DFT results

## Na2SnSe3 in Aea2
DFT (r2SCAN) results
volume: 28.4 A^3/atom

## tetragonal Cu₄PoRbS₂ in P4/mmm
DFT (r2SCAN) results
volume: 20.1 A^3/atom

## Ta2SiTe2 in R3m
DFT-PBEsol results
volume: 21.9 A^3/atom

## orthorhombic Na-Pd-Cd compound NaPdCd₂ in Cmcm
DFT (r2SCAN) results
volume: 21.4 A^3/atom